Calculated properties

Rb2MgCdAs2 (P-4m2) was studied in PET-MAD-S 1.6 (machine-learned potential), where its formation enthalpy equals -0.70 eV/atom. Within PET-OMat-S (machine-learned potential), monoclinic Al1 Ba3 Ga2 La3 Si3 (C2, #5) is found to have a formation enthalpy of -0.46 eV/atom. tetragonal Al5 As2 Sb3 (I$\bar{4}$m2, #119) was studied in GGA-PBEsol, where its formation enthalpy equals -0.21 eV/atom. KAlS2 (C2) was studied in WC, where its formation enthalpy equals -1.34 eV/atom. Within LAK, tetragonal Cu2 Ru1 Ti1 (P4/mmm, #123) is found to have a formation enthalpy of -0.24 eV/atom. rhombohedral Ag1 Ba2 Sb1 (R3m, #160) was studied in SCAN, where its formation enthalpy equals -0.68 eV/atom. Within r²SCAN-L, cubic Cu3 Ga1 (Fm$\bar{3}$m, #225) is found to have a formation enthalpy of -0.07 eV/atom. SrAu2Ga (R-3m) was studied in vdW-DF2 (remark: doubtful: it relaxed to a cell whose proportions differ from the given one's by over 8%), where its formation enthalpy equals -0.70 eV/atom.